Calculated properties

formula	symmetry	case	functional	result
Sc2TeSe2	Immm, No. 71	(011) surface plane, outermost layer Se, subsurface Sc, from the bulk band edges	r²SCAN+rVV10	electron affinity χ 4.64 eV
ScOsGe	P-62m, No. 189	(10-10) surface plane, outermost layer Sc, subsurface Ge	DFT-r2SCAN	specific surface energy 2.26 J/m^2
Mo	Im-3m, No. 229	Mo-vacancy-assisted migration of Mo-site Cu, bcc	DFT-r2SCAN	three-dimensional migration energy 1.45 eV; energy at the top of the highest solute-atom jump 0.60 eV; activation energy for diffusion (Ea) 4.33 eV; vacancy formation energy (Evf) 3.07 eV; binding energy between a solute atom and a vacancy (positive if favourable) 0.19 eV
m-ZrO2	-	Y_Zr–Ga_Zr pair	DFT-HSE06	spin magnetic moment in the -2 charge state 0 μ_B